Computed values

Compound & Theory & Remark & Result \\
\hline
cubic LiBr(110) on top of tetragonal CuInS2(110) & r2SCAN+rVV10 & - & work of separation 0.692 J/m²; shortest distance across 2.49 Å; interface dipole -0.681 eV \\
Pm-3m Ti3AlN(100) on Fm-3m MgO(100) & r2SCAN+rVV10 & this method failed a lab check: work of separation & work of separation 2.36 J/m² \\
tetragonal CdSnP2(100) on top of rhombohedral CuGaO2(01-12) & r2SCAN+rVV10 & - & work of separation 0.587 J/m²; shortest distance across 2.35 Å; interface dipole 0.0112 eV \\
cubic ScS(100) on top of cubic ZnSe(100) & r2SCAN+rVV10 & this method failed a lab check: work of separation & work of separation 0.457 J/m² \\
cubic ZnSe(110) on top of cubic BaSnO3(100), coincidence cell 3 & r2SCAN+rVV10 & - & work of separation 0.749 J/m²; shortest distance across 1.99 Å; interface dipole 0.838 eV \\
orthorhombic Si2CN4(100) on top of cubic RuSi(100) & r2SCAN+rVV10 & - & work of separation 1.61 J/m²; shortest distance across 1.83 Å; interface dipole 0.450 eV \\
hexagonal CuS(0001) on top of bcc W(100), coincidence cell 2 & r2SCAN+rVV10 & - & work of separation 4.54 J/m²; shortest distance across 2.26 Å; contact potential -0.733 eV \\
fluorite ThO2(111) on top of tetragonal PrSF(001) & r2SCAN+rVV10 & - & work of separation 0.437 J/m²; shortest distance across 2.46 Å; interface dipole -0.664 eV \\
hexagonal Sm(0001) on top of CsCl-type PrCd(111) & r2SCAN+rVV10 & - & work of separation 1.96 J/m²; shortest distance across 3.01 Å; contact potential -0.337 eV \\
fcc Pt(111) on top of chalcopyrite AgGaTe2(101) & r2SCAN+rVV10 & this method failed a lab check: work of separation & work of separation 2.06 J/m² \\
cubic AlAs(110) on top of tetragonal BaTiO3(110) & r2SCAN+rVV10 & - & work of separation 1.66 J/m²; shortest distance across 1.81 Å; interface dipole 2.09 eV \\
Fm-3m NiSi2(111) on C2/m Ni3Sn4(100) & r2SCAN+rVV10 & - & work of separation 2.48 J/m²; shortest distance across 2.24 Å; contact potential 0.145 eV \\
orthorhombic KO(111) on top of cubic GaAs(111)B, coincidence cell 2 & r2SCAN+rVV10 & - & work of separation 0.826 J/m²; shortest distance across 1.88 Å; interface dipole -2.82 eV \\
WO3(001) (monoclinic tungsten trioxide structure)–Ni(001) interface & r2SCAN+rVV10 & this method failed a lab check: a work of adhesion's change between two substrates & work of separation 1.16 J/m²; work of adhesion (at most twice the metal's surface energy) 1.16 J/m²; contact angle 127 degrees \\
cubic TiN(100) on top of cubic BaNbO3(100) & r2SCAN+rVV10 & - & work of separation 3.11 J/m²; shortest distance across 2.12 Å; contact potential 0.207 eV \\
tetragonal Sn(101) on top of hexagonal Ti5Si3(10-10) & r2SCAN+rVV10 & - & work of separation 2.93 J/m²; shortest distance across 2.66 Å; contact potential 0.660 eV \\
rhombohedral KNdTe2(10-14) on top of orthorhombic BaCl2(100) & r2SCAN+rVV10 & - & work of separation 0.706 J/m²; shortest distance across 2.75 Å; interface dipole -0.541 eV \\
orthorhombic ScAlO3(100) on top of tetragonal Ba2HfS4(001) & r2SCAN+rVV10 & - & work of separation 1.17 J/m²; shortest distance across 2.56 Å; interface dipole 1.24 eV \\
cubic LaNi2(111) on top of α2-Ti3Al(0001) & r2SCAN+rVV10 & - & work of separation 2.86 J/m²; shortest distance across 2.63 Å; contact potential -0.963 eV \\
tetragonal NbPd3(112) on top of cubic Pd3Sn(111) & r2SCAN+rVV10 & - & work of separation 3.71 J/m²; shortest distance across 2.73 Å; contact potential 0.163 eV \\
hexagonal Co(10-10) on top of tetragonal LaOF(101) & r2SCAN+rVV10 & this method failed a lab check: work of separation & work of separation 1.36 J/m² \\
ilmenite-type CaSnO3(10-14) on top of cubic ScPdSb(110) & r2SCAN+rVV10 & - & work of separation 1.70 J/m²; shortest distance across 1.87 Å; interface dipole -0.236 eV \\
rock-salt LiF(100) on top of tetragonal Bi2OS2(001) & r2SCAN+rVV10 & - & work of separation 0.339 J/m²; shortest distance across 2.80 Å; interface dipole -0.312 eV \\
fcc Au(111) on top of delafossite PtCoO2(0001), coincidence cell 3 & r2SCAN+rVV10 & - & work of separation 3.85 J/m²; shortest distance across 2.57 Å; contact potential -0.0148 eV \\